Fe₄VTi₃Ta₄ [P2/m]; DFT (PBEsol); mixing enthalpy with respect to Imma TaVFe and Imma TaTiFe: 5.941 meV atom⁻¹; VRH Poisson's ratio: 0.329; longitudinal wave velocity of the polycrystalline aggregate: 5.316 km/s; polycrystalline shear wave velocity: 2.684 km/s; ΘD (elastic): 370.7 K